- the gas-phase ion-pair formation e⁻ + WF5(OH) → WF4(OH)⁺ + F⁻ + e⁻: B2GP-PLYP-D3(BJ)//ωB97X-D3(BJ) (remark: not checked against measurements) thermochemical threshold energy at 0 K 9.91 eV
- cubic SrTiO3 in Pm-3m, interstitial Mg: DD-RSH-CAM (remark: a lower state may be missing; this method missed its lab check) transition level above valence band (+2/+1) 4.19 eV, transition level below conduction band (+2/+1) 0.08 eV